DFT results

rev-vdW-DF2 predicts that MoO2I2 adsorbed on Mo(321) precovered with 5.4 I per nm² (1.11 nm² cell) (remark: the layer rearranges into a higher form than its reference, and a lower one may exist) has a q_Bader(ads) of -1.93 e, an adsorbate-induced work function change of 0.11 eV and a highest unscaled harmonic adsorbate frequency ω_max of 556 1/cm.
rev-vdW-DF2 gives O₃ on Cp-precovered Ir(211) (1.6 Cp/nm²) (supercell area of 1.82 nm²) (remark: includes a transfer of charge that depends on the cell, and is probably overstated; an adsorbed state may be short-lived; only a state on top of the layer, and a chemisorbed one may have been missed; it may split as it lands) a q_Bader(ads) of -0.48 e, an adsorbate-induced work function change of 0.69 eV and a highest unscaled harmonic adsorbate frequency ω_max of 1037 1/cm.